Calculated properties

HSE06 predicts that the F-Ti pair (F_i–Ti_Zr) in monoclinic ZrO2 (remark: Ti_Zr–F_i can rearrange into a lower defect; F_i can rearrange into a lower defect) has a binding energy (positive if they attract) (Fermi level at mid-gap) of 0.19 eV and a binding energy (positive if they attract) (Fermi level at the conduction band's bottom) of -0.08 eV. r²SCAN predicts that Be on Ga's site next to Fe on Ga's site in beta-Ga2O3 in C2/m has a binding energy (positive if they attract) (Be_Ga(0) + Fe_Ga(+1) → Be_Ga–Fe_Ga(+1)) of 0.88 eV, a binding energy (positive if they attract) (Be_Ga(0) + Fe_Ga(0) → Be_Ga–Fe_Ga(0)) of 0.76 eV, a binding energy (positive if they attract) (Be_Ga(-1) + Fe_Ga(0) → Be_Ga–Fe_Ga(-1)) of 0.08 eV and a binding energy (positive if they attract) (Be_Ga(-1) + Fe_Ga(-1) → Be_Ga–Fe_Ga(-2)) of -0.29 eV. HSE06 gives the Y-Y pair (Y_Hf–Y_Hf) in polar orthorhombic HfO2 in Pca2_1 a binding energy (positive if they attract) (Fermi level at mid-gap) of -0.14 eV, a binding energy (positive if they attract) (Fermi level at the conduction band's bottom) of -0.14 eV and a binding energy (positive if they attract) (between neutral defects) of 0.30 eV. PBE0 gives the Hf-C pair (Hf_In–C_O) in c-In2O3 (remark: the host may rearrange around C_O–Hf_In(+5); C_O–Hf_In(+5) may not be converged; the host may rearrange around C_O(+4)) a binding energy (positive if they attract) (C_O(+4) + Hf_In(+1) → C_O–Hf_In(+5)) of -1.71 eV.